First-principles data

r2SCAN+rVV10 gives Gd-substituted polar orthorhombic HfO$_2$ with Gd on 6.25% of cation sites and 1.56% of the O sites vacant to compensate it ((001) film at 0% biaxial strain, one quasi-random Hf30Gd2O63 cell, uniform polarization reversal with oxygen crossing the cation planes, through Pbcm) a mean anion travel with respect to the cation sublattice of 0.700 Å and an effective anion charge averaged over the switching path of -2.04 e. DD-r2SCAN predicts that the H interstitial next to an O vacancy (H$_\text{i}$–V$_\text{O}$) in monoclinic HfO$_2$ (on the O site with 4 Hf neighbours at a mean 2.20 Å, net spin 1 μB at charge 0 and 0 μB at charge -1, in a metastable form at charge 0) (remark: one charge is never the lowest (negative U); the host also self-traps holes; such values missed their lab check) has a photon energy of vertical emission on hole capture at charge -1, if radiative of 3.68 eV and a vertical photoionisation energy for hole release from charge state 0 of 6.55 eV. HSE06 on r2SCAN geometries gives Si3Ge (P-4m2) with Te on 3.12% of the Ge sites (3.8×10²⁰ cm⁻³) (ordered alloy, periodic array of neutral dopants, at the undoped r2SCAN lattice, no spin-orbit coupling) (remark: not checked against measurements) an energy of the conduction valley at 0.33 of the way from Γ to Z relative to the band edge in the undoped host of 0.180 eV and a change in the conduction valley energy at 0.33 of the Γ→Z path relative to the band edge due to doping of 0.194 eV. G0W0 from r2SCAN + r2SCAN relaxation energies gives Y-site Pt (Pt$_\text{Y}$) in rhombohedral YOF (remark: spin-orbit coupling matters here, and is left out; less sure for a partly filled d or f shell; the host's gap may be too narrow; not converged with the cell's size; not checked against measurements) a (0/1−) acceptor level above the valence band of 2.33 eV and a (1−/3−) transition level above the valence band of 4.99 eV.